{"formula": "Cl adsorbed on clean TiN(100), coverage 8.4 nm⁻²", "case": "cell area 0.71 nm²", "xc": "RPBE//r²SCAN+rVV10", "work function [eV]": 5.89, "change in work function from the unmodified surface [eV]": 3.25}
{"formula": "PF3-covered Rh(211)", "case": "A = 1.07 nm²", "xc": "rev-vdW-DF2", "remark": "a forced packing, past saturation", "work function (7.5 per nm²) [eV]": 5.89, "mean Bader charge per adsorbate (7.5 per nm²) [e]": 0.03}
{"formula": "Cu(111) slab, initially bare, with F surface coverage of 27.3 atoms per square nanometre", "case": "cell area 0.66 nm²", "xc": "RPBE//r²SCAN+rVV10", "remark": "a rebuilt layer, which a real surface needn't reach; r2SCAN+rVV10 missed its lab check on level shifts", "work function [eV]": 5.69, "change in work function from the unmodified surface [eV]": 1.03}
{"formula": "pseudomorphic Co/Ru(0001)", "case": "1 ML film", "xc": "r²SCAN+rVV10", "work function [eV]": 4.54, "shortest distance from the first layer to substrate Ru [Å]": 2.51, "Bader charge per atom of the first layer [e]": 0.08, "magnitude of the top layer's Hirshfeld spin moment per atom [μB]": 1.95, "top layer's d-band centre relative to the Fermi level [eV]": -1.63}
{"formula": "1,3-CHD/Ru(10-11)", "case": "0.93 nm² cell, chd: 1,3-cyclohexadiene", "xc": "rev-vdW-DF2", "remark": "a forced packing, past saturation", "work function (4.3 per nm²) [eV]": 3.48, "mean Bader charge per adsorbate (4.3 per nm²) [e]": -0.48}
{"formula": "EtCp-covered NiSi(111) with Ni/Si termination", "case": "A = 1.16 nm²", "xc": "rev-vdW-DF2", "work function (0.9 per nm²) [eV]": 4.15, "mean Bader charge per adsorbate (0.9 per nm²) [e]": -1.70, "work function (1.7 per nm²) [eV]": 3.97, "mean Bader charge per adsorbate (1.7 per nm²) [e]": -1.74, "work function (2.6 per nm²) [eV]": 3.71, "mean Bader charge per adsorbate (2.6 per nm²) [e]": -1.76}
{"formula": "PF3(ads) on NiAl(110), mixed Al–Ni termination", "case": "A = 0.94 nm²", "xc": "rev-vdW-DF2", "remark": "the surface itself rearranges; a forced packing, past saturation", "work function (6.4 per nm²) [eV]": 5.34, "mean Bader charge per adsorbate (6.4 per nm²) [e]": -0.12}
{"formula": "Al3Sc", "sg": "Pm-3m", "case": "free-standing 0.47 nm thick (111) film, 2 atomic layers", "xc": "r2SCAN", "remark": "this method missed its lab check on elements' work functions", "work function [eV]": 4.09}